Calculated properties

A C atom (in a molecule with no bond to the surface; bonded to H and 2 C) of intact adsorbed acetylacetone (enol) on a-SiO2 with OH coverage of 4.1 nm⁻² (adsorbate coverage of 0.69 per nm²) was studied in PBEsol ΔSCF on r2SCAN+rVV10 geometries (remark: its lab check passed, but had no case like this; one small patch, and a learned potential made the glass; the surface is metastable, as it has a lower form), where its binding energy E_b of the carbon 1s level with respect to the vacuum level of the surface without adsorbates (calibrated to one measured line) equals 290.09 eV.